Simulation summary

Ta((CH3)3CN)(CH3NCH2)(N(CH3)2)2 adsorbed on Al-terminated Al3Ta(110) by RPBE//rev-vdW-DF2 (remark: the same calculation in rev-vdW-DF2 missed its lab check) → formation energy (against Ta(s), CH4(g), NH3(g) and H2(g)) 10.24 eV
CCH2CH2CCCHCHC on O-precovered Ir(111) (5.8 O/nm²), periodic surface cell of 1.03 square nanometres by RPBE//rev-vdW-DF2 (remark: the same calculation in rev-vdW-DF2 missed its lab check on clean surfaces; the layer rearranges into a higher form than its reference, and a lower one may exist) → formation energy (against CH4(g) and H2(g)) 11.25 eV, change in adsorption energy from the clean surface (positive if weaker) 1.79 eV
an O vacancy near the interface of amorphous Al2O3 on amorphous InGaZn4O7, 1.0 Å into the amorphous InGaZn4O7 from interface 1, at a site bonded to 1 Al + 2 Ga + 1 Zn, Fermi level at the VBM of amorphous InGaZn4O7, against O2 molecules by HISS (remark: one site in one model; not converged with the cell's size; not checked against measurements) → formation energy (charge +1) 2.13 eV, formation energy (charge 0) 4.40 eV
low-density amorphous InGaZnO4 (5.24 g/cm³) with one O atom replaced by F, O site, originally CN = 3 with r(O–Ga) = 1.86, 1.88 Å and r(O–Zn) = 2.04 Å, E_C − E_F = 0, w.r.t. ½F2 and ½O2 by HSE06 (relaxed in HSE06) (remark: a learned potential made the glass; not checked against measurements; one site in one model) → formation energy (charge +1) -0.76 eV, formation energy (charge -1) 0.52 eV
SiF2CH3 adsorbed on Ru(0001) by optB88-vdW//rev-vdW-DF2 (remark: the same calculation in rev-vdW-DF2 missed its lab check) → formation energy (against CH4(g), SiH4(g), HF(g) and H2(g)) -3.63 eV
Ti(N(CH3)2)2(NH)Cl adsorbed on N/Ti-terminated TiN(100) by RPBE//rev-vdW-DF2 (remark: the same calculation in rev-vdW-DF2 missed its lab check) → formation energy (against Ti(s), CH4(g), NH3(g), HCl(g) and H2(g)) 1.42 eV
nitrogen-on-oxygen substitutional defect in amorphous indium-gallium-zinc oxide (In:Ga:Zn molar ratio of 1:1:2), mean over 3 sites with 1 In + 1 Ga + 2 Zn around the defect's anion, Fermi level at the conduction band minimum, against ½N2 and ½O2 by HSE06 hybrid DFT (remark: a learned potential made the glass; not checked against measurements, and a related check on crystals missed; a single hole may be bound too weakly) → formation energy (charge 0) 4.78 eV
CH3NCH2CHN(CH2)CH3 on the mixed nickel/silicon-terminated NiSi (111) surface by optB88-vdW//rev-vdW-DF2 (remark: the same calculation in rev-vdW-DF2 missed its lab check) → formation energy (against CH4(g), NH3(g) and H2(g)) 3.55 eV